Simulation summary

trigonal ZrTa2Mo6 in P-31m | PBEsol | density of states within about 0.2 eV of the Fermi level 0.600 states/eV per atom | shear modulus (Hill average) 86.42 GPa | Young's modulus (Hill average) 230.7 GPa | elastic constant C11 352.4 GPa | elastic constant C12 164.7 GPa | elastic constant C13 194.3 GPa
tetragonal LiCd2GaTe4 in I-42m | SevenNet-0 (machine-learned potential) (remark: without LO-TO splitting) | top optical phonon 259 cm⁻¹